Computed values

Formula  Space group  Functional  Result
Cs2Sn4Se9  P1  r²SCAN+rVV10  net spin moment 0.00 μB/atom
La$_2$Cu$_2$Br  R$\bar{3}$m, No. 166  PBE  formation enthalpy -0.70 eV atom⁻¹
Li$_3$NiGa$_2$  P3m1, No. 156  r2SCAN  formation enthalpy -0.29 eV atom⁻¹
ReSeI  I$\bar{4}$m2, No. 119  optB86b-vdW  formation enthalpy 0.11 eV atom⁻¹